cubic diamond (carbon), nearest-neighbor As_C–N_C pair, charge +1, spin 1/2, about Cs symmetry, nucleus: C with 4 C at 1.48 to 1.55 Å, 1.48 Å from the atom with the most spin, mean of 2 alike; r²SCAN on HSE06 geometries (remark: in a test radical the isotropic part was over 25% off the all-electron value); isotropic ¹³C hyperfine coupling constant: -27.6 MHz; axial component b of the carbon-13 hyperfine tensor (A∥ = a + 2b): 1.10 MHz
4H-silicon carbide, defect pair of F incorporated on the C sublattice and vanadium incorporated on the Si sublattice, 4H polytype, charge +3, spin 1/2, on the quasi-cubic site of C and the quasi-cubic site of Si, about C1 symmetry, nucleus: C with 3 Si at 1.86 to 1.89 Å and 1 V at 1.91 Å, 1.91 Å from the atom with the most spin; HSE06; isotropic ¹³C hyperfine coupling constant: -15.6 MHz; axial component b of the carbon-13 hyperfine tensor (A∥ = a + 2b): 1.81 MHz; integrated spin magnetization in the atom's Voronoi volume: -0.015 electrons; site-projected net spin of s character (PAW sphere): -0.003 electrons; atomic p spin population ρ_p (PAW sphere): -0.015 electrons